Computed values

CoRuSi3V (space group R3m, rhombohedral) by PBEsol -> formation energy -0.39 eV atom⁻¹